Simulation summary

tetragonal Zr₂InAl(110) surface (P4/mmm), 4.3 Å film by r2SCAN+rVV10 → N(E) within ~0.2 eV of E_F 1.792 states/eV per atom
Y2ZrRh3 (P-3m1), (10-10) surface, 12.2 Å film by DFT-r2SCAN → electron work function 2.89 eV
ZrI2, S substituting for I (site 1 of 2) in a sheet, 1 in 24 by DFT-r2SCAN (remark: doubtful) → electron affinity 3.80 eV
tetragonal KMoPO₅Cl(100) surface (P4/nmm), 6.4 Å film by HISS → maximum local spin moment 0.508 μB
monoclinic MnFeS₃ (P2₁/m) by DFT-HSE06 → total magnetic moment per atom 1.01 μB per atom
tetragonal Pt₂CuAl (P4/mmm), point defect Rh_Cu, 1 in 8 by SG4 → N(E) within ~0.4 eV of E_F 0.353 states/eV per atom
monoclinic Na₂Li₂HfO₄ (C2/m), point defect V_O (q = 0) (4-fold site), 27-atom cell by DFT-r2SCAN → average outward relaxation of the first-neighbor shell around the defect 0.097 Å, largest host-atom relaxation distance 0.116 Å
CaCo2As2 (I4/mmm), neutral As vacancy, 25-atom cell by DFT-PBEsol → N(E) within ~0.4 eV of E_F 0.767 states/eV per atom, spin polarization ratio near the Fermi energy 8.41 %, net μ_spin per cell 3.327 μB, maximum local spin moment 0.473 μB
Ag2GeSbS4 (Pmn21) by HISS → N(E) within ~0.4 eV of E_F 0.087 states/eV per atom
LaPdZnGe2 (I-4m2), neutral Zn-on-Pd antisite, 25-atom cell, from the pure elements by DFT-r2SCAN → energy of formation 1.13 eV
Y4PdZn2Al (R-3m), (10-10) surface, 4.3 Å film by r2SCAN+SOC (remark: doubtful: it includes the strain energy of another functional's geometry) → specific surface energy 1.25 J m-2
monoclinic MgCdTeSe (Cc) by SCAN+rVV10 → directional harmonic mean hole mass ⟨1/m_h*⟩⁻¹ 0.379 mₑ
hexagonal AuRhO₂ (P6₃/mmc), point defect Au_Rh (q = 0), 32-atom cell by DFT-HSE06 → theoretical width of the largest electronic gap close to E_F 0.767 eV, theoretical energy gap between occupied and unoccupied states 0.767 eV, net μ_spin per cell 2 μB, maximum local spin moment 0.899 μB
rhombohedral Mn₃Fe₃Co(112̄0) surface (R3m), 4.9 Å film by DFT-PBEsol (remark: not the ground state; doubtful) → total magnetic moment per atom 1.18 μB per atom
V4N3, (100) film, about 8 Å thick, with Cr for the outermost V by DFT-PBEsol (remark: doubtful) → total magnetic moment per atom 0.05 μB per atom
Ba2PdAu3Ga4 (P-4m2), neutral Ga vacancy (site 1 of 3), 30-atom cell by HSE12 → N(E) within ~0.4 eV of E_F 0.450 states/eV per atom